Calculated properties

compound  space group  functional  result
La3BS6  Cmc21  r²SCAN  bulk over shear modulus 2.63; longitudinal sound speed 4.74 km/s; transverse sound speed 2.38 km/s; mean sound speed 2.67 km/s; Debye temperature 273 K; minimum lattice thermal conductivity 0.62 W/(m K)
CrFe2Ni  I4/mmm  r²SCAN  permittivity at 633 nm (ε1) 3.3; permittivity at 633 nm (ε2) 34
GaPtLi4O6  C2  r²SCAN  volume 8.9 Å³/atom
Ni3Mg2Ge  R-3m  r²SCAN  width of hyperbolic range 0.00 eV; mean interband ε2 from 800 to 2500 nm 48